Formula & Space group & System & Method & Remark & Substitutional energy [eV] \\
\hline
C1 Ge4 & P1̄ & Ge-site In (site 4 of 4), 1 in 24 & DFT-LDA & doubtful: it includes the strain energy of another functional's geometry & 0.89 \\
Cl1 Cu1 H3 N1 & I2₁3 & Cl-site Br, 1 in 8 & DFT (PBEsol) & - & 0.33 \\
MoVSe2Te2 & P3m1 & W substituting for Mo, 1 in 4 & rVV10 & - & 0.51 \\
CaAsSe3 & P1 & C substituting for As (site 1 of 2), 1 in 6 & DFT-LDA & doubtful: it includes the strain energy of another functional's geometry & 3.39 \\
InGaAlP3 & Pm & Ge substituting for Ga (site 1 of 2), 1 in 4 & hybrid DFT (HSE06) & doubtful: it includes the strain energy of another functional's geometry & 1.84 \\
fluorite-type cobalt disilicide & Fm3̄m & Co-site Mo, 1 in 8 & DFT-LDA & doubtful: it includes the strain energy of another functional's geometry & 2.42 \\
huanzalaite (magnesium tungsten oxide) & - & Mg-site Ni, 1 in 8 & DFT (r2SCAN) & - & 4.01 \\
Nb14 Sn1 V1 & P4/mmm & Nb-site Mo (site 3 of 5), 1 in 28 & DFT (PBEsol) & - & -0.09 \\
Ge3 Sc5 & Fmmm & Sc-site Zr (14-fold site), 1 in 20 & hybrid DFT (HSE06) & - & 0.43 \\
V3Mn4Si & R-3m & Sn substituting for Si, 1 in 4 & SevenNet-l3i5 (machine-learned potential) & - & 2.12 \\
Mo1 Te8 Ti2 W1 & Pmm2 & Mo-site Nb, 1 in 4 & hybrid DFT (HSE06) & doubtful: it includes the strain energy of another functional's geometry & -0.96 \\
Al5 W1 & P6₃22 & W-site Ba, 1 in 8 & vdW-DF3-opt2 & - & 4.97 \\